{"compound": "Hf(CH3)Cp2 adsorbed on Hf/N-terminated HfN(100)", "method": "rev-vdW-DF2", "remark": "this method missed its lab check", "formation energy (against Hf(s), CH4(g) and H2(g)) [eV]": 9.11}
{"compound": "monoclinic HfO2", "space_group": "P21/c", "system": "Ba on Hf's site next to interstitial H, net spin 0 μB at charge +1 and 1 μB at charge 0", "method": "r2SCAN", "remark": "one charge is never the lowest (negative U)", "mass-weighted displacement ΔQ between the charge states (+1/0) [amu^½ Å]": 5.03, "largest displacement of an atom between the charge states (+1/0) [Å]": 0.47}